DFT results

As dangling bond with one As, one Ga and one In back-bond, its As atom replaced by Se, near the interface of Al2O3 on As-terminated In0.5Ga0.5As(001), 1.3 Å into In0.5Ga0.5As from its As-terminated (001) underside, which forms interface 2 with Al2O3; HSE06 (remark: one site in one model; this method missed its lab check); one third of the trace of the 75As hyperfine tensor A, atom with the most spin, charge state -1: 313.9 MHz